ordered LiTa0.5Nb0.5O3 (space group No. 148), at 4 GPa / GGA-PBEsol / atomic volume: 10.3 Å³/atom